PET-OMAD-S (machine-learned potential) run on Cu1 Ir1 Mg4 (I422), 10 GPa finished: volume per atom = 15.9 Å3/atom
r2SCAN run on Cu1 Ga2 Li1 S1 Se3 (P1) finished: volume per atom = 21.6 Å3/atom
B3LYP run on Hg1 Te2 Zn1 (Cm) finished: volume per atom = 33.9 Å3/atom
rVV10 run on O4 Sn3 (P2₁/c) finished: volume per atom = 17.2 Å3/atom
HSE06 run on K1 La1 O6 Ti2 (P4/mmm) finished: volume per atom = 11.8 Å3/atom
WC run on C3 Ge1 Si4 (P-43m), 4 GPa finished: volume per atom = 12.4 Å3/atom
PBEsol run on Cs2 H6 Pd1 (Fm-3m) finished: volume per atom = 19.4 Å3/atom
LDA run on Mo1 Rh1 Ta1 V1 (F-43m) finished: volume per atom = 14.5 Å3/atom
TM run on Mo1 Pd4 (R-3m), -1.5% equibiaxial strain in (0001) finished: volume per atom = 14.5 Å3/atom
PET-MAD-S 1.6 (machine-learned potential) run on Cu1 Hf1 Nb1 (P4/nmm) finished: volume per atom = 17.1 Å3/atom
HISS+SOC run on Au4 Zr1 (I4/m) finished: volume per atom = 17.7 Å3/atom
HISS run on Ca1 Si1 Zn1 (P6₃/mmc) finished: volume per atom = 21.3 Å3/atom